First-principles data

Formula; Space group; Case; Functional; Remark; Result; experiment
delta-TiN; -; -; revPBE; -; "electronic DOS in a window of about ±0.2 eV centered on the Fermi energy 0.435 states/eV per atom; average Fermi velocity 6.909 10⁵ m/s"; -
Cs₃CoF₆; Fm3̄m; -; AM05; not the ground state; computed band gap Eg 0.00 eV; -
NiCuAl; I4mm; (100) biaxial strain, ε = -1%; DFT-PBEsol; -; "electronic DOS in a window of about ±0.2 eV centered on the Fermi energy 0.450 states/eV per atom; average Fermi velocity 6.551 10⁵ m/s; elastic strain energy -0.398 meV/atom"; -
InGa₂Al₃N₆; P31m; -; DFT-r2SCAN; -; average volume per atom 11.5 Å3/atom; -
InAs; Immm; -; PET-MAD-S 1.6 (machine-learned potential); -; "G_VRH 30.84 GPa; VRH-averaged elastic modulus E 79.40 GPa; ν_VRH 0.287; polycrystalline P-wave velocity 3.883 km/s; S-wave velocity of the polycrystalline material 2.121 km/s; θD from elastic constants 247.7 K"; InAs (F-43m): shear modulus 30.5 GPa (isotropic average), Young's modulus 74 GPa, Poisson's ratio 0.3, longitudinal speed of sound 4.35 km/s, transverse speed of sound 2.35 km/s, Debye temperature 250 K
PbI2; -; sheet; DFT-r2SCAN; -; electron effective mass m* 0.29 m0; -
Ta2MoCo9; R-3m; -1.6% uniaxial strain along [0001]; DFT-PBEsol; -; average transverse strain 0.405 %; -
SrSc₂HfO₆; Imm2; (001) biaxial strain, ε = -0.75%; DFT-PBEsol; -; "hole effective mass mh* harmonically averaged over directions 1.126 m0; elastic strain energy 1.002 meV/atom; mean in-plane stress σ∥ (positive = tensile) -1.719 GPa"; -
ZrTa; P3̄m1; -; EAM (force field); doubtful: it relaxed to a cell whose proportions differ from the given one's by over 8%; "second-order elastic constant C44 25.57 GPa; ν_VRH 0.420"; -
CrZrCN; R3m; -; DFT-PBEsol; not the ground state; heat of formation -0.78 eV atom⁻¹; -
Ti4NiP; P4/mcc; -; DFT-PBEsol; -; "cell parameter a 5.928 Å; c lattice constant 4.885 Å; density 5.439 g/cc; average nearest-neighbor distance ⟨dNN⟩ 2.512 Å; smallest first-neighbour distance of nickel 2.442 Å; maximum first-shell Ni–neighbour separation r_max 2.547 Å"; -
Sc₃InGa₂N₆; P3m1; -; optB88-vdW; -; computed band gap Eg 1.35 eV; -